Calculated properties

## monoclinic Ba4InNbO8 [#12], (100) biaxial strain, ε = +2%
r²SCAN results
remark: doubtful
directionally averaged hole effective mass (harmonic mean): 1.772 mₑ

## orthorhombic GaB2N3 [#44], (001) biaxial strain, ε = -0.8%
PET-OMAD-S (machine-learned potential) results
average volume per atom: 7.3 Å3/atom

## orthorhombic Co2Ag2Cd9 [#42]
PBE results
largest on-site spin moment: 1.610 Bohr magnetons

## orthorhombic GaAl2P2Sb [#44]
r²SCAN results
directionally averaged hole effective mass (harmonic mean): 0.257 mₑ

## cubic Cs2CuF6 [#225], under uniaxial strain of -1% in the [111] direction
vdW-DF-cx results
calculated VBM–CBM gap: 0.00 eV

## hexagonal diplatinum silicide
PET-OMat-S (machine-learned potential) results
E_form: -0.63 eV/atom
observed: Pt2Si (I4/mmm): formation enthalpy = -213.4 kJ/mol

## trigonal ordered In0.5Sc0.5N [#156]
r²SCAN results
length of lattice vector a: 3.553 Å
lattice parameter c: 5.493 Å
ρ: 5.193 g/cm3
⟨d_NN⟩: 2.123 Å

## orthorhombic CdAs [#61]
r²SCAN results
calculated VBM–CBM gap: 0.46 eV

## orthorhombic ordered Ta0.5Nb0.5Ge2 [#22]
PBEsol results
E_form: -0.34 eV/atom

## cubic Mg3PbS4 [#221], constrained to the Mg3CdS4 lattice
LAK results
calculated VBM–CBM gap: 0.00 eV

## SnPtSe4, freestanding sheet, biaxial strain ε_∥ = +1%
PET-OMAD-S (machine-learned potential) results
remark: without LO-TO splitting
ω_max(Γ): 228 cm⁻¹

## rhombohedral Zn3InScO6 [#160]
r²SCAN+D3(BJ) results
average volume per atom: 12.3 Å3/atom